We ran DFT-PBEsol on Bi_Ge in rhombohedral ordered MgSn0.5Ge0.5O3 (R3) (substituted fraction x = 1/4) and found that its a is 5.206 angstrom, its length of lattice vector c is 14.00 angstrom, its average bond length at the dopant site (6 nearest neighbors) is 2.212 angstrom and its volumetric strain based on volume per atom is 4.031 %.